DFT results

Q: What does r2SCAN give for perovskite strontium ferrate(IV) (species: O2)?
A: The ΔE for O₂ release is 2.04 eV per molecule and the first-step weight loss due to O₂ release is 2.1 %.

Q: What does r2SCAN+U give for ilmenite-type MnMgO₃?
A: The ΔE for O₂ release is 2.64 eV per molecule and the first-step weight loss due to O₂ release is 4.2 %.

Task: estimate the r2SCAN result for CaSnO3 (space group R-3) (remark: the crystal is unstable).
Answer: ΔE for O₂ release 5.74 eV per molecule

Task: estimate the r2SCAN result for BiAl(BO3)2 (space group C2) (remark: the crystal is unstable).
Answer: ΔE for O₂ release 3.42 eV per molecule

Task: estimate the r2SCAN result for KSnO2 (space group P-1) (remark: the crystal is unstable).
Answer: ΔE for O₂ release 5.11 eV per molecule